DFT results

ClCsO$_{3}$(11$\bar{2}$0) slab (space group R3m), 9.5 Å thick film by SevenNet-0 (machine-learned potential) => surface energy per unit area 0.09 J/m^2
CaZn$_{5}$Zr$_{4}$(101) slab (space group P4/mmm), 6.6 Å thick film by AM05 (remark: doubtful: it includes the strain energy of another functional's geometry) => surface energy per unit area 1.99 J/m^2
CuS$_{2}$Sb(001) slab (space group C2/c), 5.3 Å thick film by DFT (PBEsol) => surface energy per unit area 0.18 J/m^2
CsH$_{4}$KPd(100) slab (space group I$\bar{4}$m2), 6.1 Å thick film by r2SCAN+D3(BJ)-ATM (remark: doubtful: it includes the strain energy of another functional's geometry) => surface energy per unit area 0.19 J/m^2
Ga$_{4}$Mg$_{2}$Zn$_{3}$(110) slab (space group Fmmm), 8.8 Å thick film by DFT (PBEsol) (remark: doubtful: the cells may differ in a second way, such as a distortion that only some of them made, so their differences needn't come from the stated change) => surface energy per unit area 0.76 J/m^2
CuNb$_{2}$(101) slab (space group I4/mcm), 13.3 Å thick film by optB86b-vdW (remark: doubtful: it includes the strain energy of another functional's geometry) => surface energy per unit area 2.54 J/m^2
CeRh2Ge2 (100) surface (space group I4/mmm), 4.1 Å film by DFT (PBEsol) => surface energy per unit area 1.61 J/m^2
ordered In$_{0.5}$Al$_{0.5}$Se(010) slab (space group P$\bar{1}$), 20.2 Å thick film by r2SCAN meta-GGA => surface energy per unit area 0.14 J/m^2
Ta2Nb3Ru (space group Cmmm), (010) surface, 6.8 Å film by SevenNet-0 (machine-learned potential) => surface energy per unit area 2.19 J/m^2
BaMnF4 (space group Cmc21), (010) surface, 15.1 Å film by SevenNet-0 (machine-learned potential) (remark: not the ground state) => surface energy per unit area 0.33 J/m^2
Zr3VIn2C2 (space group P3m1), (11-20) surface, 6.5 Å film by r2SCAN meta-GGA => surface energy per unit area 1.93 J/m^2
CoNi$_{3}$Pt(11$\bar{2}$0) slab (space group R3m), 5.1 Å thick film by DFT (PBEsol) => surface energy per unit area 2.43 J/m^2